First-principles data

amorphous SiO2 with a surface OH density of 4.1 nm⁻², etch step (*O)Si(OH)3 + H2O(g) + NH3(g) → *OH + NH3(g) + Si(OH)4(g) (H2O breaking the last Si-O back bond, with NH3 as the proton's relay; once the site has reacted with 2 H2O), Si center with Si-O distances of 1.60, 1.61, 1.63 and 1.64 Å before reaction, 1.63 Å bond cleaved, 1.45 nm² simulation cell by transition-state theory on HSE06-D3(BJ)//r2SCAN+rVV10 with a CCSD(T) cluster correction (remark: r2SCAN+rVV10 missed its lab check on barriers; a higher saddle may lie on the way; one patch of a glass that a learned potential made; one site of one small amorphous model; the products lie above the transition state; the reference surface relaxed to a lower form; the surface is metastable, as it has a lower form) -> log10 of the rate constant of crossing the barrier in s⁻¹ (from the adsorbed state, 25 °C) -11.3, log10 of the rate constant of crossing the barrier in s⁻¹ (from the adsorbed state, 250 °C) -1.3, log10 of the rate constant of crossing the barrier in s⁻¹ (from the adsorbed state, 600 °C) 4.1